First-principles data

r²SCAN run on orthorhombic Cu2HgS3 (No. 44) finished: total magnetic moment per atom = 0.00 μB per atom
r²SCAN run on monoclinic ScZr5N6 (No. 12) finished: elongation of the equilibrium crystal shape = 1, ECS flatness = 1, average surface energy γ_avg of the Wulff particle = 1.59 J m⁻², E_form (5 nm NP) = -1.821 eV/atom, sphericity Ψ of the equilibrium particle shape = 0.81